crystal & space group & case & functional & remark & result \\
\hline
Rh & Fm-3m & Ar$_\text{i}$ diffusion & r²SCAN + harmonic transition-state theory & not checked against measurements; the small cell strains the interstitial, raising its energy; the small cell strains the saddle, raising its energy; most of the impurity would be trapped at vacancies, so a measured diffusivity would be lower & log10 of the diffusion coefficient in m²/s at 100 °C -14.7; log10 of the diffusion coefficient in m²/s at 400 °C -11.0; log10 of the diffusion coefficient in m²/s at 800 °C -9.3; apparent activation energy of the diffusion coefficient at 400 °C 0.61 eV; log10 D$_0$ (D$_0$ in m²/s, T = 400 °C) -6.4 \\
NiSi & Pnma & He$_\text{i}$ diffusion, via kick-out of Si by He, along the fastest diffusion direction, [010] & RPBE + harmonic transition-state theory on rescaled r²SCAN geometries and vibrations & not checked against measurements; most of the impurity would be trapped at vacancies, so a measured diffusivity would be lower & log10 of the diffusion coefficient in m²/s at 100 °C -17.0; log10 of the diffusion coefficient in m²/s at 400 °C -12.0; log10 of the diffusion coefficient in m²/s at 800 °C -9.6; apparent activation energy of the diffusion coefficient at 400 °C 0.84 eV; log10 D$_0$ (D$_0$ in m²/s, T = 400 °C) -5.7 \\
Ti & P6$_3$/mmc & N$_\text{i}$ diffusion, fastest direction: [001] & PBEsol + harmonic transition-state theory on rescaled r²SCAN geometries and vibrations & the same calculation in r2SCAN missed its lab check on diffusivities & log10 of the diffusion coefficient in m²/s at 100 °C -37.5; log10 of the diffusion coefficient in m²/s at 400 °C -23.4; log10 of the diffusion coefficient in m²/s at 800 °C -16.9; apparent activation energy of the diffusion coefficient at 400 °C 2.34 eV; log10 D$_0$ (D$_0$ in m²/s, T = 400 °C) -5.9 \\
AlTi & P4/mmm & P$_\text{i}$ diffusion, fastest direction: [001] & r²SCAN + harmonic transition-state theory & not checked against measurements; run without spin, though r2SCAN would give the crystal moments; most of the impurity would be trapped at vacancies, so a measured diffusivity would be lower & log10 of the diffusion coefficient in m²/s at 100 °C -28.5; log10 of the diffusion coefficient in m²/s at 400 °C -18.2; log10 of the diffusion coefficient in m²/s at 800 °C -13.3; apparent activation energy of the diffusion coefficient at 400 °C 1.72 eV; log10 D$_0$ (D$_0$ in m²/s, T = 400 °C) -5.3 \\
Hf & P6$_3$/mmc & N$_\text{i}$ diffusion, fast-diffusion direction, almost isotropic & PBEsol + harmonic transition-state theory on rescaled r²SCAN geometries and vibrations & the same calculation in r2SCAN missed its lab check on diffusivities & log10 of the diffusion coefficient in m²/s at 100 °C -43.6; log10 of the diffusion coefficient in m²/s at 400 °C -26.8; log10 of the diffusion coefficient in m²/s at 800 °C -19.1; apparent activation energy of the diffusion coefficient at 400 °C 2.78 eV; log10 D$_0$ (D$_0$ in m²/s, T = 400 °C) -6.0 \\
Ru & P63/mmc & O migration by the interstitial mechanism, in the fastest direction, along [001] & r²SCAN + harmonic transition-state theory & this method missed its lab check on diffusivities; reaching this path from the most stable site may cost more & log10 of the diffusion coefficient in m²/s at 100 °C -21.9; log10 of the diffusion coefficient in m²/s at 400 °C -15.0; log10 of the diffusion coefficient in m²/s at 800 °C -11.8; apparent activation energy of the diffusion coefficient at 400 °C 1.14 eV; log10 D$_0$ (D$_0$ in m²/s, T = 400 °C) -6.5 \\
RuAl & Pm-3m & Cl migration by the interstitial mechanism & r²SCAN + harmonic transition-state theory & not checked against measurements; the small cell strains the saddle, raising its energy; most of the impurity would be trapped at vacancies, so a measured diffusivity would be lower & log10 of the diffusion coefficient in m²/s at 100 °C -25.6; log10 of the diffusion coefficient in m²/s at 400 °C -17.0; log10 of the diffusion coefficient in m²/s at 800 °C -13.0; apparent activation energy of the diffusion coefficient at 400 °C 1.43 eV; log10 D$_0$ (D$_0$ in m²/s, T = 400 °C) -6.3 \\
HfC & Fm-3m & H$_\text{i}$ diffusion, tunneling neglected & r²SCAN+rVV10 + harmonic transition-state theory on rescaled r²SCAN geometries and vibrations & not checked against measurements; most of the impurity would be trapped at vacancies, so a measured diffusivity would be lower & log10 of the diffusion coefficient in m²/s at 100 °C -14.8; log10 of the diffusion coefficient in m²/s at 400 °C -11.3; log10 of the diffusion coefficient in m²/s at 800 °C -9.6; apparent activation energy of the diffusion coefficient at 400 °C 0.59 eV; log10 D$_0$ (D$_0$ in m²/s, T = 400 °C) -6.9 \\
Al$_3$Ni$_2$ & P-3m1 & H$_\text{i}$ diffusion, direction of lowest diffusivity, approximately isotropic, no quantum tunneling & r²SCAN + harmonic transition-state theory & not checked against measurements & log10 of the diffusion coefficient in m²/s at 100 °C -14.5; log10 of the diffusion coefficient in m²/s at 400 °C -10.7; log10 of the diffusion coefficient in m²/s at 800 °C -8.9; apparent activation energy of the diffusion coefficient at 400 °C 0.62 eV; log10 D$_0$ (D$_0$ in m²/s, T = 400 °C) -6.0 \\
Al & Fm-3m & O$_\text{i}$ diffusion & RPBE + harmonic transition-state theory on rescaled r²SCAN geometries and vibrations & the same calculation in r2SCAN missed its lab check on diffusivities & log10 of the diffusion coefficient in m²/s at 100 °C -20.0; log10 of the diffusion coefficient in m²/s at 400 °C -13.7; log10 of the diffusion coefficient in m²/s at 800 °C -10.8; apparent activation energy of the diffusion coefficient at 400 °C 1.05 eV; log10 D$_0$ (D$_0$ in m²/s, T = 400 °C) -5.9 \\
AlCo & Pm-3m & F$_\text{i}$ diffusion & r²SCAN + harmonic transition-state theory & not checked against measurements; run without spin, though r2SCAN would give the crystal moments; most of the impurity would be trapped at vacancies, so a measured diffusivity would be lower & log10 of the diffusion coefficient in m²/s at 100 °C -9.8; log10 of the diffusion coefficient in m²/s at 400 °C -8.5; log10 of the diffusion coefficient in m²/s at 800 °C -7.9; apparent activation energy of the diffusion coefficient at 400 °C 0.22 eV; log10 D$_0$ (D$_0$ in m²/s, T = 400 °C) -6.9 \\
IrO$_2$ & P4$_2$/mnm & H$_\text{i}$ diffusion, slowest axis, which lies in the (001) plane, without tunneling correction & PBEsol + harmonic transition-state theory on rescaled r²SCAN geometries and vibrations & not checked against measurements & log10 of the diffusion coefficient in m²/s at 100 °C -28.9; log10 of the diffusion coefficient in m²/s at 400 °C -18.7; log10 of the diffusion coefficient in m²/s at 800 °C -14.0; apparent activation energy of the diffusion coefficient at 400 °C 1.70 eV; log10 D$_0$ (D$_0$ in m²/s, T = 400 °C) -6.0 \\
ScAl$_3$ & Pm-3m & N$_\text{i}$ diffusion & r²SCAN + harmonic transition-state theory & not checked against measurements & log10 of the diffusion coefficient in m²/s at 100 °C -21.0; log10 of the diffusion coefficient in m²/s at 400 °C -14.5; log10 of the diffusion coefficient in m²/s at 800 °C -11.5; apparent activation energy of the diffusion coefficient at 400 °C 1.08 eV; log10 D$_0$ (D$_0$ in m²/s, T = 400 °C) -6.4 \\
TiSi2 & Fddd & B migration by the interstitial mechanism, with a the shortest axis and c the longest, in the fastest direction, along [010] & PBEsol + harmonic transition-state theory on rescaled r²SCAN geometries and vibrations & not checked against measurements & log10 of the diffusion coefficient in m²/s at 100 °C -29.7; log10 of the diffusion coefficient in m²/s at 400 °C -19.1; log10 of the diffusion coefficient in m²/s at 800 °C -14.2; apparent activation energy of the diffusion coefficient at 400 °C 1.77 eV; log10 D$_0$ (D$_0$ in m²/s, T = 400 °C) -5.8 \\
WC & P-6m2 & O$_\text{i}$ diffusion, slowest axis, ∥ (001) plane & PBEsol + harmonic transition-state theory on rescaled r²SCAN geometries and vibrations & not checked against measurements; a lower path may have been missed; most of the impurity would be trapped at vacancies, so a measured diffusivity would be lower & log10 of the diffusion coefficient in m²/s at 100 °C -43.2; log10 of the diffusion coefficient in m²/s at 400 °C -26.5; log10 of the diffusion coefficient in m²/s at 800 °C -18.7; apparent activation energy of the diffusion coefficient at 400 °C 2.78 eV; log10 D$_0$ (D$_0$ in m²/s, T = 400 °C) -5.6 \\
Pt & Fm-3m & Cl$_\text{i}$ diffusion & r²SCAN+rVV10 + harmonic transition-state theory on rescaled r²SCAN geometries and vibrations & not checked against measurements; run without spin, though r2SCAN would give the crystal moments; the small cell strains the interstitial, raising its energy; the small cell strains the saddle, raising its energy; most of the impurity would be trapped at vacancies, so a measured diffusivity would be lower & log10 of the diffusion coefficient in m²/s at 100 °C -19.9; log10 of the diffusion coefficient in m²/s at 400 °C -13.9; log10 of the diffusion coefficient in m²/s at 800 °C -11.0; apparent activation energy of the diffusion coefficient at 400 °C 1.01 eV; log10 D$_0$ (D$_0$ in m²/s, T = 400 °C) -6.3 \\
WN & Pm-3m & F$_\text{i}$ diffusion, stable configuration: substitutional F on the N sublattice plus the ejected N atom & PBEsol + harmonic transition-state theory on rescaled r²SCAN geometries and vibrations & not checked against measurements; the lowest interstitial has a host atom off its site, which may take a high barrier to reach; in the undisturbed crystal it would dissolve less, bind to vacancies much more strongly and perhaps move faster; a lower path may have been missed; most of the impurity would be trapped at vacancies, so a measured diffusivity would be lower; reaching this path from the most stable site may cost more & log10 of the diffusion coefficient in m²/s at 100 °C -66.7; log10 of the diffusion coefficient in m²/s at 400 °C -40.1; log10 of the diffusion coefficient in m²/s at 800 °C -27.9; apparent activation energy of the diffusion coefficient at 400 °C 4.40 eV; log10 D$_0$ (D$_0$ in m²/s, T = 400 °C) -7.2 \\
AlRh & Pm-3m & C$_\text{i}$ diffusion & RPBE + harmonic transition-state theory on rescaled r²SCAN geometries and vibrations & not checked against measurements & log10 of the diffusion coefficient in m²/s at 100 °C -11.4; log10 of the diffusion coefficient in m²/s at 400 °C -9.2; log10 of the diffusion coefficient in m²/s at 800 °C -8.1; apparent activation energy of the diffusion coefficient at 400 °C 0.38 eV; log10 D$_0$ (D$_0$ in m²/s, T = 400 °C) -6.3 \\
W & Im-3m & P$_\text{i}$ diffusion & PBEsol + harmonic transition-state theory on rescaled r²SCAN geometries and vibrations & not checked against measurements; the barrier differs much at the rougher settings that chose the path; most of the impurity would be trapped at vacancies, so a measured diffusivity would be lower & log10 of the diffusion coefficient in m²/s at 100 °C -11.9; log10 of the diffusion coefficient in m²/s at 400 °C -9.9; log10 of the diffusion coefficient in m²/s at 800 °C -8.9; apparent activation energy of the diffusion coefficient at 400 °C 0.34 eV; log10 D$_0$ (D$_0$ in m²/s, T = 400 °C) -7.3 \\
TiAl3 & I4/mmm & F migration by the interstitial mechanism, in the slowest direction, along [001] & PBEsol + harmonic transition-state theory on rescaled r²SCAN geometries and vibrations & not checked against measurements & log10 of the diffusion coefficient in m²/s at 100 °C -14.5; log10 of the diffusion coefficient in m²/s at 400 °C -10.9; log10 of the diffusion coefficient in m²/s at 800 °C -9.2; apparent activation energy of the diffusion coefficient at 400 °C 0.60 eV; log10 D$_0$ (D$_0$ in m²/s, T = 400 °C) -6.4 \\
TaN & P-62m & F$_\text{i}$ diffusion, via kick-out of N by F, along the fastest diffusion direction, [001] & RPBE + harmonic transition-state theory on rescaled r²SCAN geometries and vibrations & not checked against measurements; a lower path may have been missed & log10 of the diffusion coefficient in m²/s at 100 °C -60.7; log10 of the diffusion coefficient in m²/s at 400 °C -36.2; log10 of the diffusion coefficient in m²/s at 800 °C -24.9; apparent activation energy of the diffusion coefficient at 400 °C 4.06 eV; log10 D$_0$ (D$_0$ in m²/s, T = 400 °C) -5.8 \\
Ni$_3$Si & Pm-3m & O$_\text{i}$ diffusion & r²SCAN+rVV10 + harmonic transition-state theory on rescaled r²SCAN geometries and vibrations & not checked against measurements & log10 of the diffusion coefficient in m²/s at 100 °C -18.6; log10 of the diffusion coefficient in m²/s at 400 °C -13.1; log10 of the diffusion coefficient in m²/s at 800 °C -10.5; apparent activation energy of the diffusion coefficient at 400 °C 0.92 eV; log10 D$_0$ (D$_0$ in m²/s, T = 400 °C) -6.2 \\
Al$_2$Pt & Fm-3m & Cl$_\text{i}$ diffusion & PBEsol + harmonic transition-state theory on rescaled r²SCAN geometries and vibrations & not checked against measurements; a lower, broken-up form of the interstitial isn't counted; an unconverged hop may be higher; the barrier differs much at the rougher settings that chose the path; most of the impurity would be trapped at vacancies, so a measured diffusivity would be lower & log10 of the diffusion coefficient in m²/s at 100 °C -12.8; log10 of the diffusion coefficient in m²/s at 400 °C -10.5; log10 of the diffusion coefficient in m²/s at 800 °C -9.5; apparent activation energy of the diffusion coefficient at 400 °C 0.37 eV; log10 D$_0$ (D$_0$ in m²/s, T = 400 °C) -7.8 \\
Ir & Fm-3m & O migration by the interstitial mechanism & PBEsol + harmonic transition-state theory on rescaled r²SCAN geometries and vibrations & the same calculation in r2SCAN missed its lab check on diffusivities; most of the impurity would be trapped at vacancies, so a measured diffusivity would be lower & log10 of the diffusion coefficient in m²/s at 100 °C -37.8; log10 of the diffusion coefficient in m²/s at 400 °C -23.7; log10 of the diffusion coefficient in m²/s at 800 °C -17.1; apparent activation energy of the diffusion coefficient at 400 °C 2.35 eV; log10 D$_0$ (D$_0$ in m²/s, T = 400 °C) -6.1 \\
Nb & Im-3m & H$_\text{i}$ diffusion, tunneling neglected & r²SCAN+rVV10 + harmonic transition-state theory on rescaled r²SCAN geometries and vibrations & the same calculation in r2SCAN missed its lab check on activation energies; rough, as the barrier is comparable to kT & log10 of the diffusion coefficient in m²/s at 100 °C -8.6; log10 of the diffusion coefficient in m²/s at 400 °C -7.7; log10 of the diffusion coefficient in m²/s at 800 °C -7.3; apparent activation energy of the diffusion coefficient at 400 °C 0.15 eV; log10 D$_0$ (D$_0$ in m²/s, T = 400 °C) -6.7 \\
Mo$_2$C & Pbcn & H$_\text{i}$ diffusion, ∥ [100], direction of lowest diffusivity, no quantum tunneling & r²SCAN+rVV10 + harmonic transition-state theory on rescaled r²SCAN geometries and vibrations & not checked against measurements & log10 of the diffusion coefficient in m²/s at 100 °C -21.5; log10 of the diffusion coefficient in m²/s at 400 °C -14.6; log10 of the diffusion coefficient in m²/s at 800 °C -11.5; apparent activation energy of the diffusion coefficient at 400 °C 1.13 eV; log10 D$_0$ (D$_0$ in m²/s, T = 400 °C) -6.1 \\
single H atom inserted into amorphous Ti$_{35}$Al$_{15}$N$_{50}$ & - & average over structural realizations, tunnelling omitted & PBEsol + harmonic transition-state theory on rescaled r²SCAN geometries and vibrations & not checked against measurements; one hop may have a higher saddle; for H in metallic glasses such barriers are mostly above the measured ones; a learned potential made the glass; may be off by several orders of magnitude & log10 of the diffusion coefficient in m²/s at 25 °C -37.8; log10 of the diffusion coefficient in m²/s at 100 °C -31.5; log10 of the diffusion coefficient in m²/s at 400 °C -20.2 \\
IrSi & Pnma & O$_\text{i}$ diffusion, fastest direction: [010] & r²SCAN+rVV10 + harmonic transition-state theory on rescaled r²SCAN geometries and vibrations & not checked against measurements; one hop wasn't confirmed by a DFT saddle, so a barrier may be higher; most of the impurity would be trapped at vacancies, so a measured diffusivity would be lower & log10 of the diffusion coefficient in m²/s at 100 °C -10.8; log10 of the diffusion coefficient in m²/s at 400 °C -9.1; log10 of the diffusion coefficient in m²/s at 800 °C -8.3; apparent activation energy of the diffusion coefficient at 400 °C 0.29 eV; log10 D$_0$ (D$_0$ in m²/s, T = 400 °C) -7.0 \\
AlNi & Pm-3m & S$_\text{i}$ diffusion & r²SCAN + harmonic transition-state theory & not checked against measurements; the small cell strains the saddle, raising its energy; most of the impurity would be trapped at vacancies, so a measured diffusivity would be lower & log10 of the diffusion coefficient in m²/s at 100 °C -12.8; log10 of the diffusion coefficient in m²/s at 400 °C -10.3; log10 of the diffusion coefficient in m²/s at 800 °C -9.2; apparent activation energy of the diffusion coefficient at 400 °C 0.41 eV; log10 D$_0$ (D$_0$ in m²/s, T = 400 °C) -7.3 \\
Ti2CN & I41/amd & H migration by the interstitial mechanism, no tunneling, in the slowest direction, within the (001) plane & PBEsol + harmonic transition-state theory on rescaled r²SCAN geometries and vibrations & not checked against measurements; most of the impurity would be trapped at vacancies, so a measured diffusivity would be lower & log10 of the diffusion coefficient in m²/s at 100 °C -12.2; log10 of the diffusion coefficient in m²/s at 400 °C -9.9; log10 of the diffusion coefficient in m²/s at 800 °C -8.8; apparent activation energy of the diffusion coefficient at 400 °C 0.38 eV; log10 D$_0$ (D$_0$ in m²/s, T = 400 °C) -7.0 \\
single N atom inserted into amorphous TaN & - & average over structural realizations, tunnelling omitted & RPBE + harmonic transition-state theory on rescaled r²SCAN geometries and vibrations & not checked against measurements; the glass itself settled at a site, which makes this unsure; a most stable site has a host atom moved to another place, and a lower one may have been missed; exchange with the host's own atoms wasn't searched, and may be easier; for H in metallic glasses such barriers are mostly above the measured ones; a learned potential made the glass; may be off by several orders of magnitude & log10 of the diffusion coefficient in m²/s at 25 °C -54.6; log10 of the diffusion coefficient in m²/s at 100 °C -44.9; log10 of the diffusion coefficient in m²/s at 400 °C -27.7 \\
single F atom inserted into amorphous MoN & - & average over structural realizations, tunnelling omitted & PBEsol + harmonic transition-state theory on rescaled r²SCAN geometries and vibrations & not checked against measurements; a most stable site has a host atom moved to another place, and a lower one may have been missed; for H in metallic glasses such barriers are mostly above the measured ones; a learned potential made the glass; may be off by several orders of magnitude & log10 of the diffusion coefficient in m²/s at 25 °C -52.2; log10 of the diffusion coefficient in m²/s at 100 °C -43.1; log10 of the diffusion coefficient in m²/s at 400 °C -27.0 \\